Simulation summary

crystal  case  method  remark  incorporation energy of As in place of Ni (As supplied by gaseous AsH3 minus 3/2 H2, removed atom added to the ferromagnetic Ni crystal) [eV]
As_Ni in NiSi(111) (Ni/Si-terminated, site depth 0.3 Å)  cell edges b₀ < a₀ < c₀, As sits off the site in the optimized structure  RPBE on rescaled rev-vdW-DF2 geometries  the same calculation in rev-vdW-DF2 missed its lab check on pure metals  -0.02